First-principles data

Formula & Space group & Case & Theory & Result \\
\hline
AlCo$_{7}$ & Fm$\bar{3}$m & +2.25% biaxial (001) strain at constant perpendicular cell length & DFT (PBEsol) & magnetic moment 1.3 μB/atom \\
VCoGe & F-43m & - & WC & lowest ω$_{opt}$(Γ) (< 0 if imaginary) 256.9 1/cm \\
MgSb4O8 & P-1 & - & hybrid DFT (HSE06) & mass per unit volume 5.675 g/cc; mean distance to the closest neighbouring atom 2.035 Å; unit-cell edge length a 6.040 Å; unit-cell edge length b 6.041 Å; c lattice constant 6.478 Å; mean distance d$_{avg}$ of the 6 nearest atoms from the Sb site 2.281 Å \\
FeMnGe & P6$_{3}$/mmc & external pressure of 6 GPa & PBEsol+DMFT & largest long-lived d-shell local moment in the paramagnetic state 2.509 Bohr magnetons; maximum short-time (τ = 0) d-shell moment 2.916 Bohr magnetons \\
AgCoTa & Cmcm & - & DFT (PBEsol) & atomic volume 15 Å3/atom \\
Ag$_{3}$Ni$_{2}$ & I4/mmm & - & DFT (r2SCAN) & enthalpy of formation 0.1 eV atom⁻¹ \\
BiCo$_{2}$SbO$_{6}$ & R$\bar{3}$ & - & DFT (PBEsol) & atomic volume 13 Å3/atom \\
Li4CdN2 & C2/m & - & MACE-MPA-0 (machine-learned potential) & C$_{44}$ 26.34 GPa; ν$_{H}$ 0.251; polycrystalline longitudinal elastic wave velocity v$_{l}$ 5.653 km s⁻¹; v$_{t}$ (polycrystal) 3.260 km s⁻¹; Debye temperature Θ$_{D}$ from the average sound velocity 479.1 K \\